Computed values

DFT-r2SCAN gives InAlSb2 in P-4m2 (at 8 GPa) (remark: without LO-TO splitting) a highest Γ-point phonon frequency of 353 1/cm.

DFT (LDA) gives TaFeP$_2$Br$_2$ in P-6m2 a DOS within ~0.2 eV of E$_F$ of 0.533 states/eV per atom.

MACE-MPA-0 (machine-learned potential) predicts that InCo$_3$BiS$_2$ (indium cobalt bismuth sulfide) in R-3m (remark: without LO-TO splitting) has a highest Γ-point phonon frequency of 355 1/cm.

TPSS predicts that Sn$_2$SSe in R-3m (-2% biaxial strain in the (10-10) plane) has a ΔE vs. the undeformed cell of 5.050 meV per atom and an average of the two in-plane principal stresses (tension taken as positive) of -1.509 GPa.